Computed values

Measurements on AlN (F-43m) find a band gap of 5.34 eV (zincblende). With DFT (r2SCAN), we obtain for zinc-blende aluminium nitride a computed band gap of 3.94 eV.
Calculations on GeSi3O8 (space group Immm, orthorhombic) with DFT-PBEsol yield a computed band gap of 3.81 eV.
Calculations on InCuBr3 (space group P21/c) with hybrid DFT (HSE06) yield a computed band gap of 0.00 eV.
With DFT-PBE, we obtain for InAlSb2 (space group R3m, rhombohedral) (1 GPa) a computed band gap of 0.32 eV.